Calculated properties

Within DD-PBE0 on HSE06 geometries, rhenium at a substitutional site (ReSi) in diamond cubic elemental silicon [Fd-3m] (charge 0, spin 1/2, about D2d symmetry, nucleus: Si with 4 Si at 2.35 to 2.36 Å, 3.86 Å from the atom with the most spin, mean of 8 alike) (remark: a mean over unlike nuclei or directions; the isotropic part lacks core polarization) is found to have a ²⁹Si Fermi contact term of -17.5 MHz and an axial spin-dipolar term b of the ²⁹Si A-tensor (A∥ = a_iso + 2b) of -2.20 MHz.
Zinc on the silicon site (ZnSi) in 4H-carborundum [P63mc] (4H polytype, charge 0, spin 1, on the hexagonal site of Si, about Cs symmetry, nucleus: Si with 4 C at 1.87 to 1.90 Å, 1.87 Å from the atom with the most spin) was studied in PBEsol on HSE06 geometries (remark: the isotropic part lacks core polarization), where its ²⁹Si Fermi contact term equals 6.25 MHz and its axial spin-dipolar term b of the ²⁹Si A-tensor (A∥ = a_iso + 2b) equals -0.56 MHz.
Within r2SCAN on HSE06 geometries, arsenic on the nitrogen site (AsN) in β-trisilicon tetranitride (charge -3, spin 1/2, on the N site with 3 Si at a mean 1.74 Å, about C1 symmetry, nucleus: Si with 3 N at 1.80 to 1.98 Å and 1 As at 2.28 Å, 2.28 Å from the atom with the most spin) (remark: this charge is never the stable one; the isotropic part lacks core polarization) is found to have a ²⁹Si Fermi contact term of -159 MHz and an axial spin-dipolar term b of the ²⁹Si A-tensor (A∥ = a_iso + 2b) of -13.5 MHz.